rev-vdW-DF2 gives the band of the antisymmetric N-H stretch of weakly hydrogen-bonded NH2 bonded to Si (one mode per cell) at the reacting site before the step N-H* + B2H6 → N-B2H5* + H2 on β-Si3N4(0001) with 6.0 NH2 and 6.0 NH per nm² (1.5 nm² cell) (remark: not checked against measurements) an I_IR per cell (E ⊥ surface) of 3.7 km/mol.
PBEsol predicts that the band of the antisymmetric Si-N stretch of N bonded to two C and Si (mixed with the symmetric N-C stretch of CH3 bonded to N; one mode per cell) at the reacting site after the step O-SiMe3* + SiH(NMe2)3 → O-SiH(NMe2)2* + SiMe3(NMe2) (earlier: SiMe3(NMe2) binds at O-H and loses NMe2 as HNMe2) on OH-terminated α-cristobalite SiO₂(101) with 4.9 single Si-OH groups per nm² (supercell cross-section 1.6 nm²) (remark: not checked against measurements; the product may have lower forms; less sure, as it couples to atoms that were held) has an I_IR per cell (E ⊥ surface) of 0.0 km/mol.
PBEsol gives the band of the torsion of CH3 bonded to N (mixed with the skeletal bend at Hf bonded to three N and Si; rock of CH3 bonded to N; 4 modes per cell) at the reacting site after the step Si-H* + Hf(NMe2)4 → Si-Hf(NMe2)3* + HNMe2 on 4H-SiC(0001) slab with one H adsorbed on every first-layer Si atom (supercell cross-section 1.0 nm²) (remark: not checked against measurements; the product may have lower forms) an I_IR per cell (E ⊥ surface) of 18 km/mol.
PBEsol predicts that the band of the O-H stretch of hydrogen-bonded OH bonded to Al and In (one mode per cell) at the reacting site before the step O-H* + O-AlCl2* → (O)2AlCl* + HCl (earlier: AlCl3 monomer binds at O-H and loses Cl as HCl) on amorphous InGaZnO4 with 6.9 OH per nm² (1.2 nm² cell) (remark: not checked against measurements; one small patch, and a learned potential made the glass; other bonds also changed, which the equation doesn't show; rough, from few k-points) has an IR band intensity per simulation cell (sum over both field directions parallel to the surface) of 1100 km/mol.